DFT results

Calculations on In on Sn's site in rutile SnO2 in P42/mnm (charge +1, spin 1, about C2v symmetry, nucleus: Sn with 6 O at 2.06 to 2.07 Å, 3.73 Å from the atom with the most spin, mean of 2 alike) with DD-PBE0 on HSE06 geometries yield a Voronoi atomic spin population ρ of 0.000 electrons.